First-principles data

With HSE06 on r2SCAN geometries, we obtain for a Zn atom (bonded to 4 O at 1.91 to 2.30 Å) in amorphous GaZnO_x (Ga/Zn = 1/5) (quenched structure 7, no defects) (remark: such values missed their lab check; a learned potential made the glass) a ⁶⁷Zn C_Q of 28.1 MHz.